DFT results

crystal & system & theory & remark & result \\
\hline
Mg-doped monoclinic ZrO2 (P21/c) with Mg on 3.12% of cation sites and charge-compensating vacancies on 1.56% of O sites & ε_xx = ε_yy = -1% referred to the polar phase's (111) plane, this phase's own lowest-energy orientation, one SQS realization, Zr31MgO63 & r²SCAN & not checked against measurements; the monoclinic phase is strongly distorted & mean static permittivity (at fixed strain) 25.0; static permittivity normal to the film (at fixed strain, with its long axis at about 55° to the film's normal, its twofold axis at about 55° to the film's normal and the normal within its acute angle) 23.6; mean optical permittivity 4.79; lowest principal static permittivity (at fixed strain) 17.4; middle principal static permittivity (at fixed strain) 23.9; highest principal static permittivity (at fixed strain) 33.7 \\
Ce-substituted Hf0.5Zr0.5O2 (monoclinic, P21/c) with a Ce cation fraction of 6.25% & ε_xx = ε_yy = +2% referred to the polar phase's (111) plane, this phase's own lowest-energy orientation, one SQS realization, Hf15Zr15Ce2O64 & PBEsol & not checked against measurements & mean static permittivity (at fixed strain) 21.8; static permittivity normal to the film (at fixed strain, with its long axis at about 55° to the film's normal, its twofold axis at about 55° to the film's normal and the normal within its obtuse angle) 22.5; mean optical permittivity 5.46; lowest principal static permittivity (at fixed strain) 18.4; middle principal static permittivity (at fixed strain) 22.9; highest principal static permittivity (at fixed strain) 24.1 \\
rutile-type TiO2 with 2 substitutional La on the Ti sublattice and 2 interstitial Li per 8-formula-unit cell & lowest arrangement found, stress-free, space group Ima2, the ideal rutile cell's axes a ≤ b, single domain at 0 K and fixed strain & r²SCAN+rVV10 with PBEsol's Born charges and ε∞ & this method missed its lab check; the cell is polar, so this may be a frozen ferroelectric's response; undoped rutile TiO2 comes out much too soft & mean static permittivity 30.0; static permittivity along a 34.7; static permittivity along b 34.7; static permittivity along c 20.8 \\
TiO2 in the rutile structure with Ge occupying 1 of the Ti sites in 8 formula units & coherent (110) film at -2% biaxial strain, one C2/m domain, ideal rutile axes chosen so that a ≤ b, 0 K, strain held constant & LDA & the same calculation in r2SCAN+rVV10 missed its lab check; for one orientation of the dopants; undoped rutile TiO2 comes out much too soft & mean static permittivity 58.9; static permittivity normal to the film 70.9; static permittivity along a 57.4; static permittivity along b 57.4; static permittivity along c 61.8 \\
perovskite CaTiO3 & (110) film at +2% biaxial strain, space group Pna21, pseudocubic axes a ≤ b, single domain at 0 K and fixed strain & LDA & the same calculation in r2SCAN+rVV10 missed its lab check; the cell is polar, so this may be a frozen ferroelectric's response; r2SCAN+rVV10 overestimates undoped CaTiO3's permittivity & mean static permittivity 137; static permittivity normal to the film 154; static permittivity along a 152; static permittivity along b 152; static permittivity along c 105 \\
polar o-Hf0.5Zr0.5O2 with 9.38% of the cations replaced by Ba and 4.69% of the O sites left vacant as compensation & zero pressure, one Zr15Hf14Ba3O61 SQS & PBEsol & a more distorted form of the stress-free polar phase is lower & mean static permittivity (at fixed strain) 30.0; static permittivity along the long axis a (at fixed strain) 24.3; static permittivity along b (at fixed strain) 26.3; static permittivity along the polar axis c (at fixed strain) 39.2 \\
TiO2 in the rutile structure with Sn occupying 1 of the Ti sites in 8 formula units & (110) film clamped to the lattice of RuO2, space group C2/m, the ideal rutile cell's axes a ≤ b, single domain at 0 K and fixed strain & r²SCAN+rVV10 with PBEsol's Born charges and ε∞ & this method missed its lab check; a very soft mode makes the permittivity uncertain normal to the film; functionals disagree on whether it's polar; undoped rutile TiO2 comes out much too soft & mean static permittivity 640; static permittivity normal to the film 650; static permittivity along a 487; static permittivity along b 487; static permittivity along c 940 \\
monoclinic Hf0.5Zr0.5O2 (P21/c) with uncompensated O vacancies on 1.56% of O sites & ε_xx = ε_yy = 0% referred to the polar phase's (001) plane, this phase's own lowest-energy orientation, one SQS realization, Hf16Zr16O63 & r²SCAN & not checked against measurements & mean static permittivity (at fixed strain) 18.9; static permittivity normal to the film (at fixed strain, with its long axis along the film's normal and its twofold axis in the film's plane) 15.7; mean optical permittivity 4.90; lowest principal static permittivity (at fixed strain) 15.3; middle principal static permittivity (at fixed strain) 20.3; highest principal static permittivity (at fixed strain) 21.1 \\
P42/nmc-phase HfO2 whose cation sites are 6.25% Ca and whose O sites are 3.12% vacant, the vacancies compensating the dopant & ε_xx = ε_yy = -2% referred to the polar phase's (001) plane, this phase's own lowest-energy orientation, one SQS realization, Hf30Ca2O62 & r²SCAN & the same calculation in r2SCAN+rVV10 missed its lab check; the tetragonal cell is distorted, and is tetragonal only on average & mean static permittivity (at fixed strain) 23.9; static permittivity normal to the film (at fixed strain, with its fourfold axis in the film's plane) 25.5; lowest principal static permittivity (at fixed strain) 21.4; middle principal static permittivity (at fixed strain) 24.7; highest principal static permittivity (at fixed strain) 25.6 \\
polar orthorhombic (Pca21) Hf0.5Zr0.5O2 with Y on 12.5% of the cation sites and compensating vacancies on 3.12% of the O sites & (111) film at +2% biaxial strain, one quasi-random Hf14Zr14Y4O62 cell & r²SCAN+rVV10 & not checked against measurements; the polar phase is strongly distorted; linear only in small fields & mean static permittivity (at fixed strain) 30.7; static permittivity normal to the film (at fixed strain) 27.8; static permittivity along the long axis a (at fixed strain) 23.8; static permittivity along b (at fixed strain) 28.2; static permittivity along the polar axis c (at fixed strain) 40.0 \\
polar orthorhombic (Pca21) ZrO2 with Yb on 18.8% of the cation sites and compensating vacancies on 4.69% of the O sites & stress-free, one quasi-random Zr26Yb6O61 cell & LDA & the polar phase is strongly distorted & mean static permittivity (at fixed strain) 28.4; static permittivity along the long axis a (at fixed strain) 24.4; static permittivity along b (at fixed strain) 25.8; static permittivity along the polar axis c (at fixed strain) 35.1 \\
cation-codoped polar orthorhombic HfO2 containing Al (6.25% of cation sites) and Ta (6.25% of cation sites) & (001)-oriented film at 0% biaxial strain, single Hf28Al2Ta2O64 special quasirandom structure & LDA & not checked against measurements & mean static permittivity (at fixed strain) 21.6; static permittivity normal to the film (at fixed strain) 22.2; mean optical permittivity 5.15; static permittivity along the long axis a (at fixed strain) 18.8; static permittivity along b (at fixed strain) 23.9; static permittivity along the polar axis c (at fixed strain) 22.2 \\
tetragonal P42/nmc HfO2 with Lu and Nb substituting 6.25% and 6.25% of the cations, respectively & zero pressure, one Hf28Lu2Nb2O64 SQS & PBEsol & the same calculation in r2SCAN+rVV10 missed its lab check; the tetragonal cell is distorted, and is tetragonal only on average; the cell is held, and may deform if free; functionals disagree widely & mean static permittivity (at fixed strain) 46.5; lowest principal static permittivity (at fixed strain) 22.0; middle principal static permittivity (at fixed strain) 55.8; highest principal static permittivity (at fixed strain) 61.7 \\
Ti-substituted Hf0.5Zr0.5O2 (monoclinic, P21/c) with a Ti cation fraction of 25% & zero pressure, one Hf12Zr12Ti8O64 SQS & HSE06 & - & mean static permittivity (at fixed strain) 23.2; lowest principal static permittivity (at fixed strain) 17.4; middle principal static permittivity (at fixed strain) 22.4; highest principal static permittivity (at fixed strain) 29.8 \\
Ruddlesden-Popper phase Sr3Ti2O7 & (001) film at -2% biaxial strain, space group Ccce, the ideal Ruddlesden-Popper cell's axes a ≤ b, single domain at 0 K and fixed strain & PBEsol & the same calculation in r2SCAN+rVV10 missed its lab check & mean static permittivity 62.6; static permittivity normal to the film 36.0; static permittivity along a 76.0; static permittivity along b 76.0; static permittivity along c 36.0 \\
polar o-ZrO2 with 3.12% of the cations replaced by C & zero pressure, one Zr31CO64 SQS & r²SCAN+rVV10 & - & mean static permittivity (at fixed strain) 24.2; static permittivity along the long axis a (at fixed strain) 21.0; static permittivity along b (at fixed strain) 24.9; static permittivity along the polar axis c (at fixed strain) 26.6 \\
TiO2 in the rutile structure with Hf occupying 1 of the Ti sites in 8 formula units & (110) film clamped to the lattice of RuO2, space group P1, the ideal rutile cell's axes a ≤ b, single domain at 0 K and fixed strain & LDA & the same calculation in r2SCAN+rVV10 missed its lab check; a very soft mode makes the permittivity uncertain normal to the film; functionals disagree on how polar it is; for one orientation of the dopants; the cell is polar, so this may be a frozen ferroelectric's response; undoped rutile TiO2 comes out much too soft & mean static permittivity 570; static permittivity normal to the film 423; static permittivity along a 317; static permittivity along b 348; static permittivity along c 1050 \\
Ga-doped monoclinic Hf0.5Zr0.5O2 (P21/c) with Ga on 6.25% of cation sites and charge-compensating vacancies on 1.56% of O sites & ε_xx = ε_yy = +2% referred to the polar phase's (111) plane, this phase's own lowest-energy orientation, one SQS realization, Hf15Zr15Ga2O63 & LDA & not checked against measurements & mean static permittivity (at fixed strain) 20.3; static permittivity normal to the film (at fixed strain, with its long axis at about 55° to the film's normal, its twofold axis at about 55° to the film's normal and the normal within its obtuse angle) 20.7; mean optical permittivity 5.25; lowest principal static permittivity (at fixed strain) 18.8; middle principal static permittivity (at fixed strain) 20.5; highest principal static permittivity (at fixed strain) 21.8 \\
cation-codoped polar orthorhombic ZrO2 containing Al (6.25% of cation sites) and Ta (6.25% of cation sites) & (001)-oriented film at 0% biaxial strain, single Zr28Al2Ta2O64 special quasirandom structure & LDA & not checked against measurements & mean static permittivity (at fixed strain) 25.0; static permittivity normal to the film (at fixed strain) 27.4; mean optical permittivity 5.45; static permittivity along the long axis a (at fixed strain) 20.6; static permittivity along b (at fixed strain) 26.9; static permittivity along the polar axis c (at fixed strain) 27.4 \\
a (001) superlattice of perovskite SrTiO3 and BaTiO3 & 1 and 1 cation planes in turn, stress-free, space group Cm, pseudocubic axes a ≤ b, single domain at 0 K and fixed strain & r²SCAN+rVV10 with PBEsol's Born charges and ε∞ & this method missed its lab check; functionals disagree over twofold along one direction; the cell is polar, so this may be a frozen ferroelectric's response; omits the quantum motion that keeps real SrTiO3 non-polar & mean static permittivity 107; static permittivity normal to the layers 102; static permittivity along a 109; static permittivity along b 109; static permittivity along c 102 \\
monoclinic ZrO2 (P21/c) alloyed with In and Ta at 6.25% and 6.25% of the metal sites, respectively & zero pressure, one Zr28In2Ta2O64 SQS & HSE06 & - & mean static permittivity (at fixed strain) 19.7; lowest principal static permittivity (at fixed strain) 16.4; middle principal static permittivity (at fixed strain) 20.5; highest principal static permittivity (at fixed strain) 22.2 \\
tetragonal (P42/nmc) Hf0.5Zr0.5O2 with Y on 6.25% of the cation sites and compensating vacancies on 1.56% of the O sites & clamped to the polar phase's (111) plane at +1% biaxial strain, in its own lowest orientation, one quasi-random Hf15Zr15Y2O63 cell & LDA & the same calculation in r2SCAN+rVV10 missed its lab check; the tetragonal cell is distorted, and is tetragonal only on average & mean static permittivity (at fixed strain) 38.1; static permittivity normal to the film (at fixed strain, with its fourfold axis at about 55° to the film's normal) 28.2; lowest principal static permittivity (at fixed strain) 21.8; middle principal static permittivity (at fixed strain) 36.6; highest principal static permittivity (at fixed strain) 56.1 \\
Hf0.5Zr0.5O2 in the tetragonal P42/nmc structure with Gd replacing 6.25% of the cations and F replacing 3.12% of the anions & zero pressure, one Hf15Zr15Gd2O62F2 SQS & r²SCAN+rVV10 & this method missed its lab check & mean static permittivity (at fixed strain) 47.6; lowest principal static permittivity (at fixed strain) 19.5; middle principal static permittivity (at fixed strain) 59.8; highest principal static permittivity (at fixed strain) 63.6 \\
Be-doped monoclinic ZrO2 (P21/c) with Be on 6.25% of cation sites and charge-compensating vacancies on 3.12% of O sites & zero pressure, one Zr30Be2O62 SQS & HSE06 & - & mean static permittivity (at fixed strain) 17.9; lowest principal static permittivity (at fixed strain) 15.6; middle principal static permittivity (at fixed strain) 18.4; highest principal static permittivity (at fixed strain) 19.7 \\
Ruddlesden-Popper Ba2HfO4 & (001) film at +2% biaxial strain, space group I4/mmm, the ideal Ruddlesden-Popper cell's axes a ≤ b, single domain at 0 K and fixed strain & r²SCAN+rVV10 with PBEsol's Born charges and ε∞ & not checked against measurements; functionals give different space groups & mean static permittivity 39.9; static permittivity normal to the film 16.8; static permittivity along a 51.4; static permittivity along b 51.4; static permittivity along c 16.8 \\
Zr-substituted perovskite CaTiO3 (1 Zr on Ti sites per 8 formula units) & stress-free, space group P1, pseudocubic axes a ≤ b ≤ c, single domain at 0 K and fixed strain & LDA & the same calculation in r2SCAN+rVV10 missed its lab check; the cell is polar, so this may be a frozen ferroelectric's response; r2SCAN+rVV10 overestimates undoped CaTiO3's permittivity & mean static permittivity 183; static permittivity along a 182; static permittivity along b 224; static permittivity along c 142 \\
baddeleyite-type (P21/c) HfO2 with Sn substituting 3.12% of the cations and uncompensated vacancies on 3.12% of the O sites & zero pressure, one Hf31SnO62 SQS & r²SCAN & not checked against measurements & mean static permittivity (at fixed strain) 18.0; mean optical permittivity 4.76; lowest principal static permittivity (at fixed strain) 15.1; middle principal static permittivity (at fixed strain) 18.8; highest principal static permittivity (at fixed strain) 20.1 \\
Pca2₁ HfO2:N (3.12% anion-site substitution, 1.56% of O sites vacant for charge compensation) & (001) film, ε_biaxial = +2%, Hf32O61N2 per cell & PBEsol & not checked against measurements & mean static permittivity (at fixed strain) 24.5; static permittivity normal to the film (at fixed strain) 24.4; mean optical permittivity 5.21; static permittivity along the long axis a (at fixed strain) 21.7; static permittivity along b (at fixed strain) 27.3; static permittivity along the polar axis c (at fixed strain) 24.4 \\
m-Hf0.5Zr0.5O2 (space group P21/c) with substitutional Y at 12.5% and Ge at 6.25% of cation sites plus charge-compensating vacancies at 3.12% of O sites & zero pressure, one Hf13Zr13Y4Ge2O62 SQS & r²SCAN & - & mean static permittivity (at fixed strain) 18.2; lowest principal static permittivity (at fixed strain) 15.7; middle principal static permittivity (at fixed strain) 18.8; highest principal static permittivity (at fixed strain) 20.2 \\
Ruddlesden-Popper Sr5Ti4O13 & (001) film clamped to the lattice of SrRuO3, space group Cc, the ideal Ruddlesden-Popper cell's axes a ≤ b, single domain at 0 K and fixed strain & PBEsol & the same calculation in r2SCAN+rVV10 missed its lab check; functionals disagree on whether it's polar; the cell is polar, so this may be a frozen ferroelectric's response; its symmetry isn't settled & mean static permittivity 264; static permittivity normal to the film 48.3; static permittivity along a 373; static permittivity along b 373; static permittivity along c 48.3 \\
tetragonal (P42/nmc) HfO2 & clamped to the polar phase's (101) plane at +3% biaxial strain, in its own lowest orientation & r²SCAN+rVV10 & this method missed its lab check; the tetragonal cell is distorted, and is tetragonal only on average & mean static permittivity (at fixed strain) 25.2; static permittivity normal to the film (at fixed strain, with its fourfold axis at about 45° to the film's normal) 23.1; lowest principal static permittivity (at fixed strain) 18.3; middle principal static permittivity (at fixed strain) 27.5; highest principal static permittivity (at fixed strain) 29.9 \\
P42/nmc-phase Hf0.5Zr0.5O2 whose cation sites are 6.25% Er and whose O sites are 1.56% vacant, the vacancies compensating the dopant & ε_xx = ε_yy = -2% referred to the polar phase's (001) plane, this phase's own lowest-energy orientation, one SQS realization, Hf15Zr15Er2O63 & r²SCAN+rVV10 & this method missed its lab check & mean static permittivity (at fixed strain) 36.0; static permittivity normal to the film (at fixed strain, with its fourfold axis in the film's plane) 45.0; lowest principal static permittivity (at fixed strain) 20.5; middle principal static permittivity (at fixed strain) 41.5; highest principal static permittivity (at fixed strain) 46.2 \\